First-principles data

Formula & System & Method & Remark & Energy difference ΔE relative to the rutile structure [meV per formula unit] \\
\hline
anatase TiO₂ co-doped with 1 Ba and 2 Ta on Ti sites per 16 formula units & lowest arrangement found, stress-free & LDA & the same calculation in r2SCAN+rVV10 missed its lab check; the rutile cell is partly reconstructed; the rutile cell can't hold a distortion that may lower it; these methods wrongly put other TiO2 phases below rutile & -73.5 \\
brookite (TiO₂)_8 containing 3 substitutional Ge at Ti positions & one quasi-random cell, stress-free & HSE06 on r2SCAN+rVV10 geometries & the same calculation in r2SCAN+rVV10 missed its lab check; these methods wrongly put other TiO2 phases below rutile; the brookite cell's phonons weren't tested & 11.3 \\
anatase-phase TiO₂ with 4 Al substituted for Ti and 2 O atoms removed in a cell of 16 formula units & lowest arrangement found, stress-free & PBEsol & the same calculation in r2SCAN+rVV10 missed its lab check; a lower form of the anatase cell exists; these methods wrongly put other TiO2 phases below rutile & -14.6 \\
anatase TiO2 with 1 Ga for Ti and 1 Sb for Ti in 8 formula units & lowest arrangement found, stress-free & PBEsol & the same calculation in r2SCAN+rVV10 missed its lab check; these methods wrongly put other TiO2 phases below rutile & 5.9 \\